{"compound": "CaTiTeO6", "space_group": "Pna21", "system": "(310) surface", "method": "DFT-r2SCAN", "surface energy [J m⁻²]": 1.19}
{"compound": "rhombohedral MgPbO₃(0001)", "space_group": "R3̄", "method": "DFT-r2SCAN", "surface energy [J m⁻²]": 1.08}
{"compound": "orthorhombic ScLaGe(101)", "space_group": "Pnma", "method": "DFT-r2SCAN", "surface energy [J m⁻²]": 0.98}
{"compound": "CuMg4O5", "space_group": "C2/m", "system": "(100) surface", "method": "r2SCAN+U", "surface energy [J m⁻²]": 1.21}
{"compound": "cubic Al₂BeO₄(100)", "space_group": "Fd3̄m", "method": "DFT-r2SCAN", "surface energy [J m⁻²]": 1.70}
{"compound": "trigonal ordered GaSb₀.₇₅As₀.₂₅(112̄0)", "space_group": "P3m1", "method": "r2SCAN+rVV10", "surface energy [J m⁻²]": 0.59}
{"compound": "tetragonal Bi₂Sr₄Te(100)", "space_group": "I4̄2d", "method": "DFT-r2SCAN", "surface energy [J m⁻²]": 0.53}
{"compound": "tetragonal AlFeN(110)", "space_group": "P4/nmm", "method": "DFT-r2SCAN", "surface energy [J m⁻²]": 1.45}
{"compound": "rhombohedral LiB₂C₂(0001)", "space_group": "R3̄m", "method": "r2SCAN+D4", "surface energy [J m⁻²]": 0.20}
{"compound": "Ac3O4", "space_group": "P-31m", "system": "(0001) surface", "method": "DFT-r2SCAN", "remark": "may be polar", "surface energy [J m⁻²]": 0.90}
{"compound": "triclinic AgBa₂₄N₈F₂₃(001)", "space_group": "P1", "method": "DFT-r2SCAN", "surface energy [J m⁻²]": 0.30}
{"compound": "triclinic Mn₈BeCa₇Te₈O₄₈(111)", "space_group": "P1", "method": "r2SCAN+U", "remark": "may be polar", "surface energy [J m⁻²]": 1.05}